DFT results

formula, space group, method, remark, RPBE dissociative adsorption energy of O₂ (adjacent fragments) [eV]
NaCu₄S₄(0001) surface, "P3̄m1, No. 164", RPBE, "on the CuS side of (0001), next to Cu, Na and S", -0.52